- alpha-cristobalite SiO₂ (101) surface carrying 4.9 × 10¹⁴ single silanols/cm², band of the C-C stretch of CH bonded to two C and Hf (the lower in wavenumber of 2 such; 2 modes per cell) at the reacting site after the step O-H* + HfCp2Me2 → O-Hf(C5H5)2Me* + CH4, cell area 1.6 nm²: r2SCAN+rVV10 (remark: the product may have lower forms) mean internuclear distance r of the bonds taking part in the stretch 1.415 Å, k_∥ (Cartesian, interatomic, along the bond) 29.3 eV/Å², relative weight of the specified vibration in the band 80 %